Compound; Symmetry; System; Method; Result
Ga₂InPAs₂; P3m1; uniaxial ε_[11-20] = +3%, ε⊥ = 0; PET-OMat-S (machine-learned potential); lowest zone-centre optic mode frequency (negative when imaginary) 45.45 cm⁻¹
Mg₆S₃Se₂Te; P4/mmm; -; SevenNet-l3i5 (machine-learned potential); lowest zone-centre optic mode frequency (negative when imaginary) -89.38 cm⁻¹
ordered Al₀.₇₅In₀.₂₅N; Pm-3m; -; GGA-PBEsol; "lowest zone-centre optic mode frequency (negative when imaginary) 185.1 cm⁻¹; relative permittivity εr (electronic contribution, averaged over directions) 6.115"
Hf2ZrS6; Immm; -; MACE-MPA-0 (machine-learned potential); lowest zone-centre optic mode frequency (negative when imaginary) -40.61 cm⁻¹
In₂NAs; P-4m2; -; revPBE+D3(BJ); lowest zone-centre optic mode frequency (negative when imaginary) 62.42 cm⁻¹
Al₄NiPtCu₂; P4/mmm; -; MACE-MPA-0 (machine-learned potential); lowest zone-centre optic mode frequency (negative when imaginary) 65.69 cm⁻¹
half-Heusler hafnium nickel tin; -; -; GGA-PBE; lowest zone-centre optic mode frequency (negative when imaginary) 165.0 cm⁻¹
ordered Cd₀.₂₅Hg₀.₇₅Se₀.₂₅Te₀.₇₅; P4/mmm; -; PET-OMat-S (machine-learned potential); lowest zone-centre optic mode frequency (negative when imaginary) -35.57 cm⁻¹
ordered Sn₀.₅Si₀.₅; F-43m; (111) biaxial strain, ε∥ = -4.5%, ε⊥ = 0; PET-MAD-S 1.6+D3(BJ) (machine-learned potential); lowest zone-centre optic mode frequency (negative when imaginary) 381.8 cm⁻¹
ordered Cd₀.₅Hg₀.₅Se₀.₅Te₀.₅; P3m1; -; PET-MAD-S 1.6 (machine-learned potential); lowest zone-centre optic mode frequency (negative when imaginary) 20.87 cm⁻¹
LiZnN; F-43m; -; GGA-PBE; lowest zone-centre optic mode frequency (negative when imaginary) 321.4 cm⁻¹
Tl₂Pb₃O₅F₂; I4/mmm; -; SevenNet-l3i5 (machine-learned potential); lowest zone-centre optic mode frequency (negative when imaginary) -193.0 cm⁻¹